Computed values

InP (indium phosphide) (F-43m), ordered alloy with Si substituting for 1 of 8 In atoms, cell formula In7SiP8, SG F-43m, charge 0, tensile axis [111], other σ_ij = 0 by r2SCAN → minimum Si–P distance at maximum stress among atoms that are neighbors in the unstrained crystal 2.32 Å, length of the longest original Si–P bond at the stress maximum 3.11 Å, minimum In–P distance at maximum stress among atoms that are neighbors in the unstrained crystal 2.53 Å, length of the longest original In–P bond at the stress maximum 2.96 Å